monoclinic NdCoB5O10 (space group P21/c) / r²SCAN+U / site moments without 4f moments (Co) 2.63 μB
monoclinic FeTe2 (space group C2/m) / r²SCAN / electrons per atom (filled shells, Fe 3d) 6.6 / band centre from the Fermi level (filled shells, Fe 3d) -3.23 eV / electrons per atom (filled shells, Te 5s) 1.9 / band centre from the Fermi level (filled shells, Te 5s) -11.69 eV / electrons per atom (filled shells, Te 5p) 4.4 / band centre from the Fermi level (filled shells, Te 5p) -3.38 eV
hexagonal Hf3SiC2 (space group P63/mmc) / r²SCAN / permittivity at 633 nm (ε1) 0.70 / permittivity at 633 nm (ε2) 22
tetragonal LiUO2(AsO4)·4H2O (space group P4/n) / r²SCAN+rVV10 / shear modulus 13.6 GPa / Young's modulus 35.7 GPa / Poisson ratio 0.32 / density 3.66 g/cm³ / hydrostatic bulk modulus 30.9 GPa / universal anisotropy index 3.0
tetragonal Ca2RuRh3Si4 (space group P-4m2) / r²SCAN / formation energy -0.99 eV/atom
rhombohedral Mn2AsTe2 (space group R-3m) / r²SCAN+rVV10 / reflectance (450 nm) 42 % / reflectance (550 nm) 50 % / reflectance (633 nm) 57 % / reflectance (650 nm) 57 %
monoclinic ordered Na0.5Li0.5BaBr3 (space group P21/c) / r²SCAN+rVV10 / quadrupole coupling size (Li) 0.060 MHz / highest NQR line (Li) 0.034 MHz / field gradient Vzz (Ba) -4.35 ×10²¹ V/m² / field gradient's asymmetry (Ba) 0.33 / quadrupole coupling size (Ba) 24.8 MHz / highest NQR line (Ba) 12.6 MHz
triclinic C20H28N6O6S2 (space group P-1) / r²SCAN+rVV10 / distance to the next valence band 0.29 eV